First-principles data

crystal, system, method, remark, "ε(+1/0) − E_VBM, In0.5Ga0.5As [eV]"
interstitial H near the interface of Al2O3 on As-terminated In0.5Ga0.5As(001), "depth 1.6 Å in In0.5Ga0.5As from interface 2, bottom In0.5Ga0.5As(001) face (As-terminated) in contact with Al2O3, As coordination 1 at charge +1 and 1 at charge -1", TASK, one site in one model; a metastable level in HSE06; the same calculation in HSE06 missed its lab check, 0.61